{"formula": "tetragonal Al₂CuIr₂MgTi₂", "sg": "#115", "xc": "DFT (r2SCAN)", "real permittivity ε′ at 633 nm": 18, "ε″(633 nm)": 26}
{"formula": "Zr3Ti4As4", "sg": "Immm", "xc": "DFT (r2SCAN)", "real permittivity ε′ at 633 nm": 2.4, "ε″(633 nm)": 19}
{"formula": "orthorhombic CuLa₄Pd₃", "sg": "#25", "xc": "DFT (r2SCAN)", "real permittivity ε′ at 633 nm": -1.9, "ε″(633 nm)": 15}
{"formula": "monoclinic Al₄Ge₂W₃", "sg": "#5", "xc": "DFT (r2SCAN)", "real permittivity ε′ at 633 nm": 13, "ε″(633 nm)": 17}
{"formula": "LaMg2Ru", "sg": "Cmcm", "xc": "DFT (r2SCAN)", "real permittivity ε′ at 633 nm": -3.2, "ε″(633 nm)": 19}
{"formula": "tetragonal CaGaGePd₂", "sg": "#129", "xc": "DFT (r2SCAN)", "real permittivity ε′ at 633 nm": -11, "ε″(633 nm)": 9.2}
{"formula": "ScAgSi", "sg": "Pnma", "xc": "DFT (r2SCAN)", "real permittivity ε′ at 633 nm": 3.3, "ε″(633 nm)": 27}
{"formula": "hexagonal Cd₂Tb", "sg": "#191", "xc": "DFT (r2SCAN)", "real permittivity ε′ at 633 nm": -7.0, "ε″(633 nm)": 12}
{"formula": "Y3ZnN", "sg": "Pm-3m", "xc": "DFT (r2SCAN)", "real permittivity ε′ at 633 nm": 19, "ε″(633 nm)": 13}
{"formula": "orthorhombic B₃CoMo₃", "sg": "#63", "xc": "DFT (r2SCAN)", "real permittivity ε′ at 633 nm": -2.8, "ε″(633 nm)": 30}
{"formula": "cubic CoCu₂Ga", "sg": "#216", "xc": "DFT (r2SCAN)", "real permittivity ε′ at 633 nm": -13, "ε″(633 nm)": 20}
{"formula": "tetragonal Ge₂LaRhSi", "sg": "#107", "xc": "DFT (r2SCAN)", "real permittivity ε′ at 633 nm": 2.8, "ε″(633 nm)": 22}
{"formula": "monoclinic Au₄Sb₂Te₃", "sg": "#12", "xc": "r²SCAN+rVV10", "real permittivity ε′ at 633 nm": -27, "ε″(633 nm)": 22}
{"formula": "Sr2Pt4Ge3Sb", "sg": "P-4m2", "xc": "DFT (r2SCAN)", "real permittivity ε′ at 633 nm": -7.5, "ε″(633 nm)": 15}
{"formula": "Mg3RhCu2In3", "sg": "P-62m", "xc": "DFT (r2SCAN)", "real permittivity ε′ at 633 nm": -14, "ε″(633 nm)": 16}
{"formula": "orthorhombic AuLaNi₂", "sg": "#51", "xc": "DFT (r2SCAN)", "real permittivity ε′ at 633 nm": -1.6, "ε″(633 nm)": 19}
{"formula": "LaCu3Al5", "sg": "Cmcm", "xc": "DFT (r2SCAN)", "real permittivity ε′ at 633 nm": -4.7, "ε″(633 nm)": 28}
{"formula": "monoclinic Pt₂RhRu", "sg": "#8", "xc": "DFT (r2SCAN)", "real permittivity ε′ at 633 nm": -34, "ε″(633 nm)": 31}
{"formula": "tetragonal Ag₄Sc", "sg": "#139", "xc": "DFT (r2SCAN)", "real permittivity ε′ at 633 nm": -3.8, "ε″(633 nm)": 15}
{"formula": "MgPd5In2", "sg": "I4/mmm", "xc": "DFT (r2SCAN)", "real permittivity ε′ at 633 nm": -8.4, "ε″(633 nm)": 12}
{"formula": "monoclinic Fe₃Se₄", "sg": "#12", "xc": "DFT (r2SCAN)", "real permittivity ε′ at 633 nm": 3.0, "ε″(633 nm)": 13}
{"formula": "ZrCrB", "sg": "P4/nmm", "xc": "DFT (r2SCAN)", "real permittivity ε′ at 633 nm": -2.9, "ε″(633 nm)": 30}
{"formula": "tetragonal BaP₂Rh₄", "sg": "#136", "xc": "DFT (r2SCAN)", "real permittivity ε′ at 633 nm": -6.4, "ε″(633 nm)": 24}
{"formula": "orthorhombic AuCu₆Pd₅", "sg": "#71", "xc": "DFT (r2SCAN)", "real permittivity ε′ at 633 nm": -9.6, "ε″(633 nm)": 19}